First-principles data

orthorhombic lithium titanium silicate [No. 31] by r2SCAN → energy above the lowest-energy combination of other phases -16 meV per atom
orthorhombic Ac3GaN [No. 62] by r2SCAN → energy above the lowest-energy combination of other phases -6 meV per atom, DOS at EF 0.73 per eV per atom